{"formula": "clean Si(111)-2×2 with adatoms", "case": "neutral Ga atom on Si's site, 1.54 nm² cell", "xc": "rev-vdW-DF2//r²SCAN+rVV10", "remark": "r2SCAN+rVV10 missed its lab check; the reference has a trapped carrier, so it depends on that one's depth", "segregation energy from the sixth atomic layer to an adatom's place (negative if favourable) [eV]": -1.08, "segregation energy from the sixth atomic layer to the top atomic layer (a site that bears an adatom) (negative if favourable) [eV]": -0.64, "segregation energy from the sixth atomic layer to the top atomic layer (a threefold site) (negative if favourable) [eV]": -0.62, "6th-to-2nd-layer segregation energy, negative when segregation is favoured [eV]": -0.36, "segregation energy from the 6th to the 3rd atomic layer, negative if favorable [eV]": -0.29}